At the LDA level, trigonal hafnium zirconium titanium selenide (HfZr2TiSe8) (No. 156) shows a calculated gap between filled and empty levels of 0.000 eV.
At the r2SCAN level, Ru substituting for Ni in BaNiO3 (P63mc) (1 in 6) shows a calculated gap between filled and empty levels of 0.269 eV.
According to HSE06, a titanium-for-calcium substitution (11-fold site) in orthorhombic Ca3SiO (No. 74) (8.33% Ti) (remark: doubtful: the moment doesn't fit the electron count, so bands are partly filled on this k-mesh) has a calculated gap between filled and empty levels of 0.000 eV, a net spin moment of the cell of 1 μB and a largest spin moment on one atom of 1.053 μB.
According to HSE06+D3(BJ), a tantalum-for-tin substitution (next to 6 Se) in trigonal HfSnS2Se2 (No. 156) (1 in 8) has a calculated gap between filled and empty levels of 0.000 eV.
At the r2SCAN level, a neutral vacancy on the antimony sublattice (site 1 of 3) in monoclinic ordered GaAs0.125Sb0.875 (No. 3) (32-atom cell) shows a calculated gap between filled and empty levels of 0.000 eV.
According to HSE06, Sb substituting for Pb in CsKMgPb (Pm) (1 in 12) has a calculated gap between filled and empty levels of 0.000 eV.
At the r2SCAN level, a tellurium-for-gallium substitution in zinc-blende GaSb (No. 216) (1 in 16) shows a calculated gap between filled and empty levels of 0.000 eV.
At the GAM level, a nickel-for-copper substitution in orthorhombic copper aluminum tin selenide (CuAlSnSe4) (No. 74) (1 in 4) (remark: doubtful: the moment doesn't fit the electron count, so bands are partly filled on this k-mesh) shows a calculated gap between filled and empty levels of 0.000 eV.
According to PBEsol, a selenium-for-phosphorus substitution (site 3 of 3) in monoclinic In7NP6 (No. 8) (1 in 12) has a calculated gap between filled and empty levels of 0.000 eV.
At the PBEsol level, triclinic In6P3As2Sb (No. 1) shows a calculated gap between filled and empty levels of 0.017 eV.
According to HSE06, triclinic Ta2Nb5MoAsP7 (No. 1) (far pair) has a calculated gap between filled and empty levels of 0.000 eV.
According to PBEsol, a germanium-for-aluminum substitution in cubic TiTcPtAl intermetallic (No. 216) (25% Ge) has a calculated gap between filled and empty levels of 0.000 eV.
At the r2SCAN+SOC level, triclinic lead tin sulfide (Pb3SnS4) (No. 2) shows a calculated gap between filled and empty levels of 0.000 eV.
According to DD-RSH-CAM, rhombohedral RbTlS2O8 (No. 155) has a calculated gap between filled and empty levels of 6.314 eV.
At the mBJ level, neutral nickel on the silicon site (site 2 of 2) in cubic hafnium titanium nickel silicide (HfTi3Ni4Si4) (No. 215) (24-atom cell) shows a calculated gap between filled and empty levels of 0.000 eV.
According to HSE06, neutral indium on the phosphorus site (site 1 of 7) in monoclinic In7GaP7Sb (No. 8) (32-atom cell) has a calculated gap between filled and empty levels of 0.000 eV.
At the GAM level, a neutral vacancy on the tin sublattice in orthorhombic ordered Sn0.25Si0.75 (No. 59) (32-atom cell) shows a calculated gap between filled and empty levels of 0.000 eV.
According to PBEsol, an indium-for-vanadium substitution in monoclinic lanthanum vanadium oxide (LaVO4) (No. 14) (25% In) has a calculated gap between filled and empty levels of 0.383 eV.
At the r2SCAN level, Sr3Mn2O7 (I4/mmm) (remark: not the ground state; doubtful) shows a calculated gap between filled and empty levels of 0.122 eV.
According to HSE06, Ta substituting for Cu in delafossite CuAlO2 (R-3m) (25% Ta) has a calculated gap between filled and empty levels of 0.000 eV, a net spin moment of the cell of 1.997 μB and a largest spin moment on one atom of 1.085 μB.
According to HSE06, O substituting for S in GeS (R3m) (1 in 16) (remark: doubtful: the k-points may have missed a band edge, or a crossing of bands) has a calculated gap between filled and empty levels of 0.164 eV.
At the LDA level, a neutral vacancy on the oxygen sublattice in cubic sodium lutetium palladium oxide (NaLuPd6O8) (No. 200) (32-atom cell) shows a calculated gap between filled and empty levels of 0.000 eV.
At the r2SCAN+rVV10 level, a neutral H interstitial in Hf3SnSe8 (P2/m) (24-atom cell) shows a calculated gap between filled and empty levels of 0.000 eV.
According to PBEsol, a neutral vacancy on the tantalum sublattice (next to 4 As and 2 P) in triclinic Ta3Nb3AsP5 (No. 1) (48-atom cell) has a calculated gap between filled and empty levels of 0.000 eV.
At the LDA level, monoclinic ordered Hg0.6Zn0.4Te (No. 8) shows a calculated gap between filled and empty levels of 0.043 eV.
At the PBEsol level, a neutral vacancy on the indium sublattice in a sheet of InSbSSe2 (35-atom cell) shows a calculated gap between filled and empty levels of 0.000 eV.
According to MS0, Bi3Te2S (P-3m1) has a calculated gap between filled and empty levels of 0.000 eV.
According to HISS, a ruthenium-for-silicon substitution (site 2 of 2) in monoclinic SiSe2 (No. 14) (1 in 8) has a calculated gap between filled and empty levels of 1.237 eV.
At the HSE06 level, a neutral vacancy on the fluorine sublattice in trigonal sodium strontium copper fluoride (NaSrCuF6) (No. 149) (27-atom cell) shows a calculated gap between filled and empty levels of 2.733 eV, a net spin moment of the cell of 5 μB and a largest spin moment on one atom of 1.227 μB.
According to PBEsol, a bismuth-for-tellurium substitution (site 4 of 7) in monoclinic cadmium mercury zinc telluride (Cd2Hg4ZnTe7) (No. 8) (1 in 21) has a calculated gap between filled and empty levels of 0.000 eV.
According to HSE06, orthorhombic BaAu2GeTe4 (No. 23) has a calculated gap between filled and empty levels of 0.412 eV.
At the GFN1-xTB (tight binding) level, trigonal ordered Ge0.75Si0.25 (No. 143) shows a calculated gap between filled and empty levels of 0.139 eV.